Simulation summary

Compound & Symmetry & Functional & Result \\
\hline
CdCsAsSe3 & P21/c & r²SCAN+rVV10 shifted to the HSE06 gap & RI (589 nm, ⊥ bc plane) 2.36; refractive index for 589 nm light polarised parallel to the b-axis 2.60; index of refraction along c at a wavelength of 589 nm 2.66 \\
PbZr3O8 & I-42m & r²SCAN shifted to the HSE06 gap & ordinary refractive index at 589 nm 2.36; index of refraction along c at a wavelength of 589 nm 2.23 \\
CaLi3P2 & Immm & r²SCAN shifted to the HSE06 gap & n (E ∥ a, λ = 589 nm) 2.93; refractive index for 589 nm light polarised parallel to the b-axis 3.33; index of refraction along c at a wavelength of 589 nm 3.23 \\
ordered Ba3Sb0.5AsP0.5 & P21/c & r²SCAN+rVV10 shifted to the HSE06 gap & n(589 nm) nearly ⊥ bc 3.49; refractive index (589 nm, 5° from c) 3.62; refractive index for 589 nm light polarised parallel to the b-axis 3.82 \\
Mn5CuCl12 & C2/m & r²SCAN+U+rVV10 shifted to the HSE06 gap & refractive index (589 nm, 40° from c) 1.87; refractive index at 589 nm in a direction 30° from the a axis 2.02; refractive index for 589 nm light polarised parallel to the b-axis 2.27 \\
CrBa3N4 & Pbca & r²SCAN shifted to the HSE06 gap & n (E ∥ a, λ = 589 nm) 2.72; refractive index for 589 nm light polarised parallel to the b-axis 2.72; index of refraction along c at a wavelength of 589 nm 2.76 \\
NbOI2 & C2 & r²SCAN+rVV10 shifted to the HSE06 gap & RI (589 nm, ⊥ bc plane) 2.80; refractive index for 589 nm light polarised parallel to the b-axis 2.83; index of refraction along c at a wavelength of 589 nm 3.36 \\
alpha-Sm2S3 & - & r²SCAN shifted to the HSE06 gap & n (E ∥ a, λ = 589 nm) 2.86; refractive index for 589 nm light polarised parallel to the b-axis 2.87; index of refraction along c at a wavelength of 589 nm 2.90 \\